Computed values

- rocksalt MgO, substitutional Be impurity at the Mg site, 1×10²⁰ cm⁻³ neutral defects, Be displaced from the lattice site after relaxation: PBEsol (partly with r2SCAN force constants) + T-matrix and Boltzmann transport (remark: the same calculation in r2SCAN missed its lab check) mean phonon-defect scattering rate at 2 THz (mass perturbation only) 0.037 ns⁻¹, mean phonon-defect scattering rate at 3 THz (mass perturbation only) 0.19 ns⁻¹, mean phonon-defect scattering rate at 4 THz (mass perturbation only) 0.58 ns⁻¹, mean phonon-defect scattering rate at 6 THz (mass perturbation only) 2.9 ns⁻¹, mean phonon-defect scattering rate at 8 THz (mass perturbation only) 11 ns⁻¹, mean phonon-defect scattering rate at 12 THz (mass perturbation only) 15 ns⁻¹
- cubic diamond (C), substitutional Cr dopant, neutral charge state, spin moment 2 μB, defect density 1×10²⁰ cm⁻³: r2SCAN + T-matrix and Boltzmann transport (remark: this method missed its lab check; leaves out scattering by the defect's spin or reorientation) mean phonon-defect scattering rate at 4 THz (mass perturbation only) 0.58 ns⁻¹, mean phonon-defect scattering rate at 6 THz (mass perturbation only) 4.2 ns⁻¹, mean phonon-defect scattering rate at 8 THz (mass perturbation only) 24 ns⁻¹, mean phonon-defect scattering rate at 12 THz (mass perturbation only) 360 ns⁻¹, mean phonon-defect scattering rate at 16 THz (mass perturbation only) 97 ns⁻¹, mean phonon-defect scattering rate at 24 THz (mass perturbation only) 74 ns⁻¹
- rutile SnO2 (space group P42/mnm), Ti on Sn's site, neutral, 1e20 defects/cm³: PBEsol (partly with r2SCAN force constants) + T-matrix and Boltzmann transport (remark: the same calculation in r2SCAN missed its lab check) mean phonon-defect scattering rate at 1.5 THz (mass perturbation only) 0.32 ns⁻¹, mean phonon-defect scattering rate at 2 THz (mass perturbation only) 1.1 ns⁻¹, mean phonon-defect scattering rate at 3 THz (mass perturbation only) 7.9 ns⁻¹, mean phonon-defect scattering rate at 4 THz (mass perturbation only) 30 ns⁻¹, mean phonon-defect scattering rate at 6 THz (mass perturbation only) 36 ns⁻¹, mean phonon-defect scattering rate at 8 THz (mass perturbation only) 62 ns⁻¹
- 3C-SiC, substitutional W impurity at the C site, q = +2, W relaxed off-site, no electron–phonon scattering, defect density 1e20 cm⁻³: r2SCAN + T-matrix and Boltzmann transport (remark: this method missed its lab check on dopants that give free carriers) mean phonon-defect scattering rate at 2 THz (mass perturbation only) 4.0 ns⁻¹, mean phonon-defect scattering rate at 3 THz (mass perturbation only) 50 ns⁻¹, mean phonon-defect scattering rate at 4 THz (mass perturbation only) 720 ns⁻¹, mean phonon-defect scattering rate at 6 THz (mass perturbation only) 140 ns⁻¹, mean phonon-defect scattering rate at 8 THz (mass perturbation only) 66 ns⁻¹, mean phonon-defect scattering rate at 12 THz (mass perturbation only) 78 ns⁻¹
- zincblende GaP, substitutional F impurity at the P site, neutral, off-site F, vacancy–interstitial-like, defect concentration 1×10²⁰ cm⁻³: PBEsol (partly with r2SCAN force constants) + T-matrix and Boltzmann transport (remark: the same calculation in r2SCAN missed its lab check; rough, as an atom is too loosely held to be harmonic) mean phonon-defect scattering rate at 0.5 THz (mass perturbation only) 0.00032 ns⁻¹, mean phonon-defect scattering rate at 1 THz (mass perturbation only) 0.0055 ns⁻¹, mean phonon-defect scattering rate at 1.5 THz (mass perturbation only) 0.033 ns⁻¹, mean phonon-defect scattering rate at 2 THz (mass perturbation only) 0.15 ns⁻¹, mean phonon-defect scattering rate at 3 THz (mass perturbation only) 1.4 ns⁻¹
- zincblende GeSi, substitutional Pb impurity at the Ge site, ordered structure, neutral charge state, defect concentration 1×10²⁰ cm⁻³: HSE06 (partly with r2SCAN force constants) + T-matrix and Boltzmann transport (remark: the same calculation in r2SCAN missed its lab check; the real, disordered material conducts heat much less well) mean phonon-defect scattering rate at 0.5 THz (mass perturbation only) 0.035 ns⁻¹, mean phonon-defect scattering rate at 1 THz (mass perturbation only) 0.75 ns⁻¹, mean phonon-defect scattering rate at 1.5 THz (mass perturbation only) 7.5 ns⁻¹, mean phonon-defect scattering rate at 2 THz (mass perturbation only) 110 ns⁻¹, mean phonon-defect scattering rate at 3 THz (mass perturbation only) 56 ns⁻¹, mean phonon-defect scattering rate at 4 THz (mass perturbation only) 39 ns⁻¹
- zincblende BP, substitutional Mo impurity at the B site, -1 charge state, 1 × 10²⁰ defects per cm³, excluding phonon scattering by free carriers: HSE06 (partly with r2SCAN force constants) + T-matrix and Boltzmann transport (remark: the same calculation in r2SCAN missed its lab check on dopants that give free carriers; from a small supercell, whose images affect the defect strongly) mean phonon-defect scattering rate at 1.5 THz (mass perturbation only) 0.29 ns⁻¹, mean phonon-defect scattering rate at 2 THz (mass perturbation only) 1.1 ns⁻¹, mean phonon-defect scattering rate at 3 THz (mass perturbation only) 9.2 ns⁻¹, mean phonon-defect scattering rate at 4 THz (mass perturbation only) 79 ns⁻¹, mean phonon-defect scattering rate at 6 THz (mass perturbation only) 180 ns⁻¹, mean phonon-defect scattering rate at 8 THz (mass perturbation only) 80 ns⁻¹
- wurtzite GaN, substitutional Ge impurity at the Ga site, +1 charge state, 1 × 10²⁰ defects per cm³, excluding phonon scattering by free carriers: r2SCAN + T-matrix and Boltzmann transport (remark: this method missed its lab check on dopants that give free carriers) mean phonon-defect scattering rate at 1 THz (mass perturbation only) 8e-05 ns⁻¹, mean phonon-defect scattering rate at 1.5 THz (mass perturbation only) 0.00042 ns⁻¹, mean phonon-defect scattering rate at 2 THz (mass perturbation only) 0.0014 ns⁻¹, mean phonon-defect scattering rate at 3 THz (mass perturbation only) 0.0093 ns⁻¹, mean phonon-defect scattering rate at 4 THz (mass perturbation only) 0.057 ns⁻¹, mean phonon-defect scattering rate at 6 THz (mass perturbation only) 0.24 ns⁻¹
- wurtzite AlN (space group P63mc), P on N's site, neutral, 1e20 defects/cm³: PBEsol (partly with r2SCAN force constants) + T-matrix and Boltzmann transport (remark: the same calculation in r2SCAN missed its lab check) mean phonon-defect scattering rate at 2 THz (mass perturbation only) 0.054 ns⁻¹, mean phonon-defect scattering rate at 3 THz (mass perturbation only) 0.30 ns⁻¹, mean phonon-defect scattering rate at 4 THz (mass perturbation only) 1.1 ns⁻¹, mean phonon-defect scattering rate at 6 THz (mass perturbation only) 9.8 ns⁻¹, mean phonon-defect scattering rate at 8 THz (mass perturbation only) 17 ns⁻¹, mean phonon-defect scattering rate at 12 THz (mass perturbation only) 13 ns⁻¹
- β-Ga2O3 (space group C2/m, No. 12), substitutional As impurity at the O site, O site (CN = 3, 2 tetrahedral Ga neighbors), Q = -1, As off-site after relaxation, w/o free-carrier scattering, defect conc. 1E20/cm3: HSE06 (partly with r2SCAN force constants) + T-matrix and Boltzmann transport (remark: the same calculation in r2SCAN missed its lab check on dopants that give free carriers) mean phonon-defect scattering rate at 1.5 THz (mass perturbation only) 0.31 ns⁻¹, mean phonon-defect scattering rate at 2 THz (mass perturbation only) 1.4 ns⁻¹, mean phonon-defect scattering rate at 3 THz (mass perturbation only) 10 ns⁻¹, mean phonon-defect scattering rate at 4 THz (mass perturbation only) 21 ns⁻¹, mean phonon-defect scattering rate at 6 THz (mass perturbation only) 11 ns⁻¹
- c-BN, substitutional Co impurity at the B site, 1 × 10^20 defects per cm^3, each with charge -1 and 3 unpaired electrons, no phonon scattering by free carriers: r2SCAN + T-matrix and Boltzmann transport (remark: this method missed its lab check on dopants that give free carriers; leaves out scattering by the defect's spin or reorientation) mean phonon-defect scattering rate at 3 THz (mass perturbation only) 0.40 ns⁻¹, mean phonon-defect scattering rate at 4 THz (mass perturbation only) 1.5 ns⁻¹, mean phonon-defect scattering rate at 6 THz (mass perturbation only) 15 ns⁻¹, mean phonon-defect scattering rate at 8 THz (mass perturbation only) 160 ns⁻¹, mean phonon-defect scattering rate at 12 THz (mass perturbation only) 140 ns⁻¹, mean phonon-defect scattering rate at 16 THz (mass perturbation only) 68 ns⁻¹
- α-Al2O3 (space group R-3c), F on O's site, charge +1, no free-carrier scattering, 1e20 defects/cm³: r2SCAN + T-matrix and Boltzmann transport (remark: this method missed its lab check on dopants that give free carriers) mean phonon-defect scattering rate at 2 THz (mass perturbation only) 0.00084 ns⁻¹, mean phonon-defect scattering rate at 3 THz (mass perturbation only) 0.0043 ns⁻¹, mean phonon-defect scattering rate at 4 THz (mass perturbation only) 0.014 ns⁻¹, mean phonon-defect scattering rate at 6 THz (mass perturbation only) 0.080 ns⁻¹, mean phonon-defect scattering rate at 8 THz (mass perturbation only) 0.22 ns⁻¹, mean phonon-defect scattering rate at 12 THz (mass perturbation only) 5.8 ns⁻¹
- zinc-blende InP (space group F-43m), Er on In's site, neutral, 1e20 defects/cm³: PBEsol (partly with r2SCAN force constants) + T-matrix and Boltzmann transport (remark: the same calculation in r2SCAN missed its lab check) mean phonon-defect scattering rate at 0.5 THz (mass perturbation only) 0.014 ns⁻¹, mean phonon-defect scattering rate at 1 THz (mass perturbation only) 0.42 ns⁻¹, mean phonon-defect scattering rate at 1.5 THz (mass perturbation only) 11 ns⁻¹, mean phonon-defect scattering rate at 2 THz (mass perturbation only) 11 ns⁻¹, mean phonon-defect scattering rate at 3 THz (mass perturbation only) 1.2 ns⁻¹
- cubic BAs, substitutional Fe impurity at the B site, +1 charge state, 1 × 10²⁰ defects per cm³, excluding phonon scattering by free carriers: HSE06 (partly with r2SCAN force constants) + T-matrix and Boltzmann transport (remark: the same calculation in r2SCAN missed its lab check on dopants that give free carriers; from a small supercell, whose images affect the defect strongly) mean phonon-defect scattering rate at 1.5 THz (mass perturbation only) 0.085 ns⁻¹, mean phonon-defect scattering rate at 2 THz (mass perturbation only) 0.30 ns⁻¹, mean phonon-defect scattering rate at 3 THz (mass perturbation only) 2.3 ns⁻¹, mean phonon-defect scattering rate at 4 THz (mass perturbation only) 16 ns⁻¹, mean phonon-defect scattering rate at 6 THz (mass perturbation only) 17 ns⁻¹, mean phonon-defect scattering rate at 8 THz (mass perturbation only) 7.3 ns⁻¹
- cubic AlAs, substitutional Be impurity at the Al site, -1 charge state, 1 × 10²⁰ defects per cm³, excluding phonon scattering by free carriers: r2SCAN + T-matrix and Boltzmann transport (remark: this method missed its lab check on dopants that give free carriers) mean phonon-defect scattering rate at 0.5 THz (mass perturbation only) 0.00089 ns⁻¹, mean phonon-defect scattering rate at 1 THz (mass perturbation only) 0.015 ns⁻¹, mean phonon-defect scattering rate at 1.5 THz (mass perturbation only) 0.088 ns⁻¹, mean phonon-defect scattering rate at 2 THz (mass perturbation only) 0.36 ns⁻¹, mean phonon-defect scattering rate at 3 THz (mass perturbation only) 3.6 ns⁻¹, mean phonon-defect scattering rate at 4 THz (mass perturbation only) 5.5 ns⁻¹
- ZnInGaO4 (space group R3m), As on Ga's site, ordered model, charge +2, no free-carrier scattering, 1e20 defects/cm³: PBEsol (partly with r2SCAN force constants) + T-matrix and Boltzmann transport (remark: the same calculation in r2SCAN missed its lab check on dopants that give free carriers; the real, disordered material conducts heat much less well) mean phonon-defect scattering rate at 0.5 THz (mass perturbation only) 3.4e-05 ns⁻¹, mean phonon-defect scattering rate at 1 THz (mass perturbation only) 0.00054 ns⁻¹, mean phonon-defect scattering rate at 1.5 THz (mass perturbation only) 0.0029 ns⁻¹, mean phonon-defect scattering rate at 2 THz (mass perturbation only) 0.0091 ns⁻¹, mean phonon-defect scattering rate at 3 THz (mass perturbation only) 0.023 ns⁻¹, mean phonon-defect scattering rate at 4 THz (mass perturbation only) 0.20 ns⁻¹